First-principles data

| Compound | Space group | Method | Density [g/cm³] | Cohesive energy [eV/atom] | States at Fermi level [per eV per atom] |
|---|---|---|---|---|---|
| Zr2Os3Ir | P63/mmc | PBE | 15.42 | 7.98 | 0.60 |